Simulation summary

At the r2SCAN+D3(BJ) level, C2H6Cd (P21/c) shows a mean distance from the Cd site to its 2 nearest neighbours of 2.130 Å.